Computed values

When Al-on-Si substitution near the interface of a nitrided SiO₂ layer on 4H-SiC(112̄0) (2.1 Å on the 4H-SiC side of interface 1) is calculated with TASK (remark: one site in one model; one charge is only metastable; the same calculation in HSE06 missed its lab check), the 0/-1 CTL referenced to the 4H-SiC VBM is -0.02 eV.
We ran HISS on Si_C near the 4H-SiC(0001)/Al₂O₃ interface (interface 2 between Al₂O₃ and the C face, (0001̄), of 4H-SiC, site 0.5 Å into the 4H-SiC, bonded to 1 O and 3 Si) (remark: one site in one model; involves a charge that breaks a bond of the interface's own; the same calculation in HSE06 missed its lab check) and found that its 0/-2 CTL referenced to the 4H-SiC VBM is 1.94 eV.